At the r²SCAN level, zinc blende SnGe shows a N_5s(E_F) of Sn in states/(eV·Sn atom) of 0.00, a N_5p(E_F) of Sn in states/(eV·Sn atom) of 0.002, a N_4s(E_F) of Ge in states/(eV·Ge atom) of 0.00 and a N_4p(E_F) of Ge in states/(eV·Ge atom) of 0.004.

According to r²SCAN, HfNb5C6 (space group C2/m) has a N_5d(E_F) of Hf in states/(eV·Hf atom) of 0.23, a N_4d(E_F) of Nb in states/(eV·Nb atom) of 0.52 and a N_2p(E_F) of C in states/(eV·C atom) of 0.17.

At the r²SCAN level, MgCo6As2P2 (space group Amm2) shows a N_3d(E_F) of Co in states/(eV·Co atom) of 0.60, a N_4s(E_F) of As in states/(eV·As atom) of 0.020, a N_4p(E_F) of As in states/(eV·As atom) of 0.18 and a N_3p(E_F) of P in states/(eV·P atom) of 0.21.

According to r²SCAN+rVV10, Ho6FeBi2 (space group P-62m) has a N_5d(E_F) of Ho in states/(eV·Ho atom) of 0.84, a N_3d(E_F) of Fe in states/(eV·Fe atom) of 0.28, a N_6s(E_F) of Bi in states/(eV·Bi atom) of 0.011 and a N_6p(E_F) of Bi in states/(eV·Bi atom) of 0.11.

At the r²SCAN level, Hf4GeP7 (space group Pm) shows a N_5d(E_F) of Hf in states/(eV·Hf atom) of 0.15, a N_4s(E_F) of Ge in states/(eV·Ge atom) of 0.035, a N_4p(E_F) of Ge in states/(eV·Ge atom) of 0.071 and a N_3p(E_F) of P in states/(eV·P atom) of 0.12.

According to r²SCAN, Ca2Zn2In (space group Immm) has a N_3d(E_F) of Ca in states/(eV·Ca atom) of 0.47, a N_3d(E_F) of Zn in states/(eV·Zn atom) of 0.007, a N_5s(E_F) of In in states/(eV·In atom) of 0.023 and a N_5p(E_F) of In in states/(eV·In atom) of 0.42.

At the r²SCAN level, V2MnCo3Ga2 (space group Pn-3m) shows a N_3d(E_F) of V in states/(eV·V atom) of 0.47, a N_3d(E_F) of Mn in states/(eV·Mn atom) of 0.47, a N_3d(E_F) of Co in states/(eV·Co atom) of 0.18, a N_4s(E_F) of Ga in states/(eV·Ga atom) of 0.004 and a N_4p(E_F) of Ga in states/(eV·Ga atom) of 0.059.

According to r²SCAN, La2Rh2CuGe3 (space group Amm2) has a N_5d(E_F) of La in states/(eV·La atom) of 1.00, a N_4f(E_F) of La in states/(eV·La atom) of 0.086, a N_4d(E_F) of Rh in states/(eV·Rh atom) of 0.45, a N_3d(E_F) of Cu in states/(eV·Cu atom) of 0.10, a N_4s(E_F) of Ge in states/(eV·Ge atom) of 0.028 and a N_4p(E_F) of Ge in states/(eV·Ge atom) of 0.27.

At the r²SCAN level, MnPd9Zn2 (space group P4/mmm) shows a N_3d(E_F) of Mn in states/(eV·Mn atom) of 0.25, a N_4d(E_F) of Pd in states/(eV·Pd atom) of 1.04 and a N_3d(E_F) of Zn in states/(eV·Zn atom) of 0.012.

At the r²SCAN level, La4CoIr (space group Cmmm) shows a N_5d(E_F) of La in states/(eV·La atom) of 0.77, a N_4f(E_F) of La in states/(eV·La atom) of 0.072, a N_3d(E_F) of Co in states/(eV·Co atom) of 0.22 and a N_5d(E_F) of Ir in states/(eV·Ir atom) of 0.13.

At the r²SCAN level, YMgSi3 (space group Cmcm) shows a N_4d(E_F) of Y in states/(eV·Y atom) of 0.54 and a N_3p(E_F) of Si in states/(eV·Si atom) of 0.32.

According to r²SCAN+U+rVV10, CrI2F2 (space group Cmmm) has a N_3d(E_F) of Cr in states/(eV·Cr atom) of 0.37, a N_5p(E_F) of I in states/(eV·I atom) of 0.25 and a N_2p(E_F) of F in states/(eV·F atom) of 0.021.

At the r²SCAN level, CaCo2Si3 (space group Cmcm) shows a N_3d(E_F) of Ca in states/(eV·Ca atom) of 0.22, a N_3d(E_F) of Co in states/(eV·Co atom) of 0.48 and a N_3p(E_F) of Si in states/(eV·Si atom) of 0.16.

According to r²SCAN, La2MgSn (space group P4/mmm) has a N_5d(E_F) of La in states/(eV·La atom) of 0.88, a N_4f(E_F) of La in states/(eV·La atom) of 0.094, a N_5s(E_F) of Sn in states/(eV·Sn atom) of 0.022 and a N_5p(E_F) of Sn in states/(eV·Sn atom) of 0.21.

According to r²SCAN, La6InBi (space group P4/mmm) has a N_5d(E_F) of La in states/(eV·La atom) of 1.25, a N_4f(E_F) of La in states/(eV·La atom) of 0.14, a N_5s(E_F) of In in states/(eV·In atom) of 0.017, a N_5p(E_F) of In in states/(eV·In atom) of 0.39, a N_6s(E_F) of Bi in states/(eV·Bi atom) of 0.015 and a N_6p(E_F) of Bi in states/(eV·Bi atom) of 0.19.

According to r²SCAN, BaMg2Zn2 (space group I4/mmm) has a N_5d(E_F) of Ba in states/(eV·Ba atom) of 1.23 and a N_3d(E_F) of Zn in states/(eV·Zn atom) of 0.005.